formula & space group & case & method & result \\
\hline
quartz-type GeO$_{2}$ & - & (0001)-oriented surface, 5.7 Å film & DFT-PBEsol & electron affinity 6.23 eV \\
orthorhombic TaNbAsP & #44 & (010)-oriented surface, 5.1 Å film & DFT-PBEsol & density of states within about 0.2 eV of the Fermi level 0.997 states/eV per atom \\
orthorhombic GeZrO$_{4}$ & #65 & (100)-oriented surface, 6.5 Å film & DFT-PBEsol & surface energy 0.71 J/m2 \\
trigonal SrGaAl$_{2}$As & #156 & - & vdW-DF & density of states within about 0.4 eV of the Fermi level 0.233 states/eV per atom \\